Computed values

## BrInSe (P21/m)
PET-OMat-S+D3(BJ) (machine-learned potential) results
remark: without LO-TO splitting
highest zone-center phonon: 216 cm⁻¹

## CoMn2Sn (F-43m), under 20 GPa pressure
OFR2 results
remark: doubtful
volume: 11.9 Å³ per atom

## CrN2W (Cm), -1.5% isotropic strain within the (001) plane
DFT-PBEsol results
density of states within about 0.4 eV of the Fermi level: 0.474 states/eV per atom
largest spin moment on one atom: 1.954 μB
energy relative to the unstrained cell: 8.608 meV/atom
mean in-plane stress, positive in tension: -10.02 GPa

## S8Sr6Ta (Fm-3m)
SevenNet-0 (machine-learned potential) results
remark: without LO-TO splitting
highest zone-center phonon: 265 cm⁻¹